First-principles data

rhombohedral Bi$_2$Se$_3$, fluorine at the selenium position, 6c Wyckoff site, 3 Bi neighbors, mean distance 2.85 Å | DD-RSH-CAM | d$_{min}$(F–Bi), q = +1: 2.49 Å | fluorine displacement from the lattice site in the +1 charge state: 0.91 Å